Formula & Symmetry & Method & ΔHf [eV/atom] & measured \\
\hline
YScSe2 & R-3m, #166 & DFT-PBEsol & -1.76 & - \\
β-TiCl3 & - & r²SCAN+U+rVV10 & -1.87 & TiCl3 (phase not stated): formation enthalpy -172.3 kcal/mol (298 K, reduction equilibria) \\
K2FeO3 & C2/c, #15 & r²SCAN+U & -1.61 & - \\
IrCuSb & P63/mmc, #194 & r²SCAN+rVV10 & 0.30 & - \\
WAs2Te2 & R3m, #160 & r²SCAN+D4 & -0.05 & - \\
LiMgMn2GeAs & Pmma, #51 & DFT-r2SCAN & -0.48 & - \\
BaPr4Cu4 & Immm, #71 & r²SCAN+rVV10 & -0.07 & - \\
Pb4SbP3 & P-3 & r²SCAN+rVV10 & -0.04 & - \\
HgC6 & P6/mmm, #191 & r²SCAN+rVV10 & 0.07 & - \\
Ag2Ti4O9 & P-3c1, #165 & DFT-HSE06 & -2.51 & - \\
PbGeO4 & I41/a & DFT-r2SCAN & -1.33 & - \\